Relaxed structures from a DFT study of HF adsorbed on Si-terminated TaSi2(10-12) precovered with 19.6 F per nm²

They can include metastable forms and reference structures, such as a clean host or a free molecule. Learned potentials proposed many of the starting structures, and made any amorphous part.

A slab (F31HSi60Ta27), relaxed in rev-vdW-DF2 with the first 45 atoms held:
119
Lattice="14.3049 0 0 -4.6427 10.6756 0 0 0 25" pbc="T T F"
Si 10.787 1.638 6
Si 6.519 2.264 6.038
Si -0.298 5.197 6
Si 9.74 5.822 6.038
Si 2.923 8.755 6
Si -1.344 9.381 6.038
Si 13.721 0.529 6.488
Si 2.636 4.087 6.488
Si 5.857 7.646 6.488
Ta 8.317 0.564 6.88
Si 4.068 1.101 6.86
Ta 11.538 4.123 6.88
Si 7.289 4.66 6.86
Ta 0.454 7.681 6.88
Si 10.509 8.218 6.86
Ta 0.257 3.004 7.31
Ta 3.478 6.563 7.31
Ta 6.698 10.121 7.31
Ta 1.67 0.107 7.74
Ta 4.891 3.665 7.74
Ta 8.112 7.224 7.74
Si 9.069 3.049 7.759
Si -2.015 6.607 7.759
Si 1.205 10.166 7.759
Si 12.182 1.921 8.132
Si 1.098 5.48 8.132
Si 4.319 9.038 8.132
Si 6.761 2.045 8.581
Si 2.493 2.671 8.62
Si 9.981 5.604 8.581
Si 5.714 6.229 8.62
Si -1.103 9.162 8.581
Si 8.935 9.788 8.62
Si 9.695 0.936 9.069
Si -1.389 4.494 9.069
Si 1.831 8.053 9.069
Si 0.042 1.508 9.442
Si 3.263 5.067 9.442
Si 6.483 8.625 9.442
Ta 4.291 0.971 9.461
Ta 7.512 4.53 9.461
Ta 10.733 8.088 9.461
Ta 10.536 3.411 9.891
Ta -0.548 6.97 9.891
Ta 2.672 10.528 9.891
Ta 11.929 0.516 10.24
Ta 0.873 4.102 10.316
Ta 4.058 7.616 10.332
Si 5.063 3.428 10.403
Si 8.257 6.988 10.383
Si -2.819 10.584 10.396
Si 8.212 2.319 10.703
Si 11.393 5.865 10.681
Si 0.334 9.458 10.682
Si 2.723 2.391 11.193
Si 12.766 3.056 11.223
Si 5.973 5.953 11.185
Si 9.149 9.605 11.249
Si 1.699 6.654 11.281
Si 4.905 10.185 11.252
Si 5.715 1.318 11.611
Si 8.942 4.896 11.615
Si -2.147 8.5 11.589
Ta 3.437 4.819 11.997
Si 10.373 1.886 12.111
Si -0.81 5.511 12.114
Si 2.359 9.186 12.06
Ta 0.255 1.428 12.155
Ta 6.692 8.45 12.172
Ta 3.492 0.202 12.431
Ta 6.719 3.718 12.434
Ta 9.85 7.366 12.373
Si 12.214 0.291 12.768
Ta 11.148 4.396 12.835
Ta 7.945 0.937 12.871
Si 0.972 4.052 12.931
Si 4.434 7.518 12.875
Ta 0.062 8.112 12.862
Si -2.264 6.797 13.597
F 4.233 5.994 13.684
F 3.534 3.671 13.948
F 3.344 8.119 13.949
F 6.988 5.239 13.995
Si 7.417 6.896 14.112
F 10.016 8.916 14.11
Si -3.814 10.543 14.137
F 4.098 1.359 14.162
F 5.735 3.176 14.25
F 12.428 3.516 14.35
F 9.063 6.579 14.313
F -2.167 10.199 14.265
F 1.102 6.85 14.443
F 4.621 10.502 14.376
Si -0.696 2.285 14.458
F 9.813 3.929 14.506
F 6.629 0.359 14.629
F -1.379 7.819 14.623
Si 5.835 9.329 14.558
F 11.609 5.757 14.827
Si 8.768 2.637 14.921
Si 0.938 5.262 14.922
Si 1.005 9.67 14.938
Si 4.321 2.725 15.178
F 12.702 1.433 15.458
F 6.913 9.973 15.539
F 0.286 2.975 15.576
F 5.045 8.426 15.628
F 0.592 0.096 15.7
F 7.115 7.003 15.677
F 9.769 1.849 15.886
F 2.92 2.56 15.947
F 7.823 3.44 15.929
F -0.304 5.434 15.887
F 1.978 8.881 15.931
F 2.199 5.225 15.95
F -0.105 10.194 15.96
F 4.552 4.461 16.061
H 3.669 4.88 16.108
F 5.279 2.092 16.282

A slab (F31HSi60Ta27), relaxed in rev-vdW-DF2 with the first 45 atoms held:
119
Lattice="14.3049 0 0 -4.6427 10.6756 0 0 0 25" pbc="T T F"
Si 10.787 1.638 6
Si 6.519 2.264 6.038
Si -0.298 5.197 6
Si 9.74 5.822 6.038
Si 2.923 8.755 6
Si -1.344 9.381 6.038
Si 13.721 0.529 6.488
Si 2.636 4.087 6.488
Si 5.857 7.646 6.488
Ta 8.317 0.564 6.88
Si 4.068 1.101 6.86
Ta 11.538 4.123 6.88
Si 7.289 4.66 6.86
Ta 0.454 7.681 6.88
Si 10.509 8.218 6.86
Ta 0.257 3.004 7.31
Ta 3.478 6.563 7.31
Ta 6.698 10.121 7.31
Ta 1.67 0.107 7.74
Ta 4.891 3.665 7.74
Ta 8.112 7.224 7.74
Si 9.069 3.049 7.759
Si -2.015 6.607 7.759
Si 1.205 10.166 7.759
Si 12.182 1.921 8.132
Si 1.098 5.48 8.132
Si 4.319 9.038 8.132
Si 6.761 2.045 8.581
Si 2.493 2.671 8.62
Si 9.981 5.604 8.581
Si 5.714 6.229 8.62
Si -1.103 9.162 8.581
Si 8.935 9.788 8.62
Si 9.695 0.936 9.069
Si -1.389 4.494 9.069
Si 1.831 8.053 9.069
Si 0.042 1.508 9.442
Si 3.263 5.067 9.442
Si 6.483 8.625 9.442
Ta 4.291 0.971 9.461
Ta 7.512 4.53 9.461
Ta 10.733 8.088 9.461
Ta 10.536 3.411 9.891
Ta -0.548 6.97 9.891
Ta 2.672 10.528 9.891
Ta 11.922 0.552 10.328
Ta 0.845 4.095 10.337
Ta 4.07 7.666 10.339
Si 5.054 3.433 10.4
Si 8.268 6.981 10.37
Si -2.812 10.532 10.37
Si 8.189 2.337 10.7
Si 11.401 5.897 10.706
Si 0.317 9.448 10.662
Si 2.753 2.405 11.15
Si 9.151 9.527 11.138
Si 5.95 6 11.174
Si 12.785 3.175 11.328
Si 1.685 6.652 11.29
Si 4.914 10.274 11.305
Si 5.693 1.307 11.584
Si 8.899 4.891 11.608
Si -2.206 8.432 11.608
Ta 0.246 1.32 11.91
Ta 6.753 8.485 11.945
Si -0.895 5.636 12.122
Si 2.426 9.109 12.145
Si 10.276 2.002 12.186
Ta 3.375 4.876 12.185
Ta 3.467 0.138 12.438
Ta 6.655 3.757 12.416
Ta 9.865 7.305 12.442
Ta -0.001 8.15 12.837
Ta 7.851 0.988 12.874
Ta 11.083 4.598 12.906
Si 1.437 3.192 13.017
Si 12.324 1.002 13.128
Si 4.513 8.186 13.119
F 7.283 10.031 13.572
F 4.219 6.538 13.671
F 9.985 8.886 13.945
F 3.881 1.624 14.013
F 6.795 5.325 14.015
Si 7.16 6.98 13.968
Si -3.983 10.573 13.952
F 5.713 3.166 14.237
Si 1.864 5.64 14.23
Si 3.997 3.324 14.27
F 8.783 6.748 14.349
F -2.357 10.324 14.328
F 1.262 7.207 14.361
F 6.263 0.711 14.532
F 9.468 4.29 14.517
F 0.433 4.915 14.533
F 1.997 2.914 14.636
F -1.33 7.701 14.591
Si 8.576 2.882 14.791
F 11.825 3.559 14.769
F 3.901 10.649 14.799
Si -2.485 6.485 14.928
Si 0.615 10.073 14.856
Si 12.523 2.099 15.221
Si 4.66 9.221 15.249
F 0.077 0.099 15.44
F 6.618 7.342 15.433
F 9.712 2.063 15.58
F -0.342 2.656 15.579
F 2.586 5.637 15.657
F 1.637 9.207 15.729
F 6.016 9.858 15.768
F 4.033 3.398 15.879
F 10.846 7.333 15.873
F 7.629 3.379 15.974
F -1.641 5.647 15.996
F -0.346 10.656 15.989
F 3.974 8.595 16.521
F 11.951 1.621 16.61
H 4.83 4.739 16.951
F 5.382 5.484 17.096

A slab (F30Si60Ta27), relaxed in rev-vdW-DF2 with the first 45 atoms held:
117
Lattice="14.3049 0 0 -4.6427 10.6756 0 0 0 25" pbc="T T F"
Si 10.787 1.638 6
Si 6.519 2.264 6.038
Si -0.298 5.197 6
Si 9.74 5.822 6.038
Si 2.923 8.755 6
Si -1.344 9.381 6.038
Si 13.721 0.529 6.488
Si 2.636 4.087 6.488
Si 5.857 7.646 6.488
Ta 8.317 0.564 6.88
Si 4.068 1.101 6.86
Ta 11.538 4.123 6.88
Si 7.289 4.66 6.86
Ta 0.454 7.681 6.88
Si 10.509 8.218 6.86
Ta 0.257 3.004 7.31
Ta 3.478 6.563 7.31
Ta 6.698 10.121 7.31
Ta 1.67 0.107 7.74
Ta 4.891 3.665 7.74
Ta 8.112 7.224 7.74
Si 9.069 3.049 7.759
Si -2.015 6.607 7.759
Si 1.205 10.166 7.759
Si 12.182 1.921 8.132
Si 1.098 5.48 8.132
Si 4.319 9.038 8.132
Si 6.761 2.045 8.581
Si 2.493 2.671 8.62
Si 9.981 5.604 8.581
Si 5.714 6.229 8.62
Si -1.103 9.162 8.581
Si 8.935 9.788 8.62
Si 9.695 0.936 9.069
Si -1.389 4.494 9.069
Si 1.831 8.053 9.069
Si 0.042 1.508 9.442
Si 3.263 5.067 9.442
Si 6.483 8.625 9.442
Ta 4.291 0.971 9.461
Ta 7.512 4.53 9.461
Ta 10.733 8.088 9.461
Ta 10.536 3.411 9.891
Ta -0.548 6.97 9.891
Ta 2.672 10.528 9.891
Ta 11.928 0.514 10.239
Ta 0.869 4.099 10.313
Ta 4.059 7.614 10.333
Si 5.063 3.432 10.404
Si 8.259 6.987 10.382
Si -2.82 10.587 10.39
Si 8.211 2.323 10.706
Si 11.395 5.864 10.681
Si 0.334 9.45 10.682
Si 2.728 2.416 11.234
Si 12.768 3.057 11.223
Si 5.983 5.956 11.19
Si 9.151 9.606 11.246
Si 1.693 6.655 11.285
Si 4.908 10.186 11.25
Si 5.717 1.311 11.604
Si 8.934 4.894 11.619
Si -2.138 8.495 11.588
Ta 3.449 4.847 11.992
Si 10.376 1.887 12.106
Si -0.804 5.512 12.111
Si 2.356 9.192 12.062
Ta 0.26 1.429 12.154
Ta 6.701 8.453 12.168
Ta 3.483 0.189 12.404
Ta 6.705 3.71 12.446
Ta 9.856 7.364 12.367
Si 12.227 0.291 12.767
Ta 11.148 4.4 12.832
Ta 7.951 0.935 12.868
Si 1.004 4.08 12.933
Si 4.435 7.557 12.882
Ta 0.074 8.115 12.882
Si -2.256 6.798 13.599
F 4.234 6.038 13.671
F 6.963 5.227 14.014
F 3.352 8.168 13.959
F 3.554 3.821 14.149
Si 7.412 6.884 14.109
F 10.05 8.914 14.1
Si -3.802 10.549 14.137
F 4.207 1.334 14.15
F 5.719 3.104 14.231
F 12.425 3.523 14.342
F 9.06 6.57 14.299
F -2.143 10.234 14.273
F 4.661 10.513 14.37
Si -0.692 2.299 14.455
F 9.799 3.944 14.5
F 1.121 6.842 14.458
F -1.387 7.827 14.631
Si 5.865 9.335 14.561
F 6.683 0.36 14.656
F 11.592 5.762 14.822
Si 8.795 2.621 14.905
Si 0.95 5.255 14.969
Si 1.028 9.683 14.975
Si 4.201 2.679 15.13
F 12.705 1.437 15.444
F 6.958 9.962 15.536
F 0.269 2.998 15.58
F 5.067 8.44 15.628
F 0.588 0.088 15.698
F 7.127 7.006 15.675
F 2.816 2.266 15.814
F 9.825 1.857 15.86
F 7.821 3.373 15.925
F -0.349 5.453 15.854
F 2.178 5.108 15.955
F 1.965 8.873 15.982
F -0.004 10.36 16.006
F 5.039 2.9 16.445
